Simulation summary

Calculations on the band of the C-H stretch of CH bonded to two C and Ru (the higher in wavenumber of 2 such; one mode per cell) at the reacting site after the step Ru(chd)(CO)3 → Ru(chd)(CO)2* + CO (chd = 1,3-cyclohexadiene) on α-cristobalite SiO2(101) with a single-silanol density of 4.9 nm⁻² (slab model with a cell area of 1.6 nm²) with r²SCAN+rVV10 (remark: not checked against measurements; the product may have lower forms) yield an IR intensity per cell with the field normal to the surface of 3.4 km/mol.